Calculations on the reaction W((CH3)3CN)2(N(CH3)2)2(g) + NH3(g) → W(s) + 5 HCN(g) + 7 CH4(g) with RPBE//rev-vdW-DF2 (remark: this method missed its lab check, putting depositions too far uphill) yield an electronic reaction energy of 3.40 eV, a reaction free energy with each gas at 1 bar (200 °C) of -4.61 eV, a reaction free energy with each gas at 1 bar (300 °C) of -6.08 eV and a reaction free energy with each gas at 1 bar (400 °C) of -7.54 eV.

With RPBE//rev-vdW-DF2, we obtain for the reaction 1/2 [Cu(iPr-amd)]2(g) + 1/2 [Al(N(CH3)2)3]2(g) → Cu(s) + Al(N(CH3)2)2(iPr-amd)(g) + CH3NCH2(g) + 1/2 H2(g) (iPr-amd: N,N'-diisopropylacetamidinate) (remark: this method missed its lab check, putting depositions too far uphill) an electronic reaction energy of -0.09 eV, a reaction free energy with each gas at 1 bar (200 °C) of -1.62 eV, a reaction free energy with each gas at 1 bar (300 °C) of -1.89 eV and a reaction free energy with each gas at 1 bar (400 °C) of -2.17 eV.

With rev-vdW-DF2, we obtain for the reaction Ni(EtCp)2(g) + 5 H2(g) → Ni(s) + 7 C2H4(g) (remark: this method missed its lab check, putting depositions too far uphill) an electronic reaction energy of 1.36 eV, a reaction free energy with each gas at 1 bar (200 °C) of 0.29 eV, a reaction free energy with each gas at 1 bar (300 °C) of -0.04 eV and a reaction free energy with each gas at 1 bar (400 °C) of -0.34 eV.

Calculations on the reaction CoH(PF3)4(g) + 2 SiH3N(CH3)2(g) → CoSi2(s) + 2 HN(CH3)2(g) + 4 PF3(g) + 5/2 H2(g) with RPBE//rev-vdW-DF2 (remark: this method missed its lab check, putting depositions too far uphill) yield an electronic reaction energy of 0.30 eV, a reaction free energy with each gas at 1 bar (200 °C) of -3.55 eV, a reaction free energy with each gas at 1 bar (300 °C) of -4.30 eV and a reaction free energy with each gas at 1 bar (400 °C) of -5.04 eV.

With RPBE//rev-vdW-DF2, we obtain for the reaction Hf(N(CH3)2)3Cp(g) + 6 SiH2Cl2(g) → HfSi(s) + 2 SiHCl3(g) + 3 SiCl2(g) + 4 C2H4(g) + 3 HCN(g) + 7 H2(g) (remark: this method missed its lab check, putting depositions too far uphill) an electronic reaction energy of 10.36 eV, a reaction free energy with each gas at 1 bar (200 °C) of 1.07 eV, a reaction free energy with each gas at 1 bar (300 °C) of -0.61 eV and a reaction free energy with each gas at 1 bar (400 °C) of -2.28 eV.

With optB88-vdW//rev-vdW-DF2, we obtain for the reaction RhF6(g) + 2 Al(CH3)2Cl(g) + 3 H2(g) → RhAl(s) + Al(CH3)Cl2(g) + 3 CH3(g) + 6 HF(g) (remark: this method missed its lab check, putting depositions too far uphill) an electronic reaction energy of -3.49 eV, a reaction free energy with each gas at 1 bar (200 °C) of -6.11 eV, a reaction free energy with each gas at 1 bar (300 °C) of -6.68 eV and a reaction free energy with each gas at 1 bar (400 °C) of -7.24 eV.

With r2SCAN+rVV10//rev-vdW-DF2, we obtain for the reaction 12 ScSi(s) + Sc(Me-amd)3(g) → 7 ScH2(s) + 6 ScN(s) + 12 SiC(s) + 13/2 H2(g) (Me-amd: N,N'-dimethylacetamidinate) (remark: this method missed its lab check, putting depositions too far uphill) an electronic reaction energy of -21.31 eV, a reaction free energy with each gas at 1 bar (200 °C) of -25.06 eV, a reaction free energy with each gas at 1 bar (300 °C) of -25.21 eV and a reaction free energy with each gas at 1 bar (400 °C) of -25.40 eV.

Calculations on the reaction Ru(hfac)2(CO)2(g) + Al(CH3)3(g) → Ru(s) + Al(hfac)(CH3)2(g) + Hhfac(g) + 1/2 C2H4(g) + 2 CO(g) (Hhfac: hexafluoroacetylacetone (enol), hfac: hexafluoroacetylacetonate) with r2SCAN+rVV10//rev-vdW-DF2 (remark: this method missed its lab check, putting depositions too far uphill) yield an electronic reaction energy of 0.77 eV, a reaction free energy with each gas at 1 bar (200 °C) of -1.26 eV, a reaction free energy with each gas at 1 bar (300 °C) of -1.65 eV and a reaction free energy with each gas at 1 bar (400 °C) of -2.04 eV.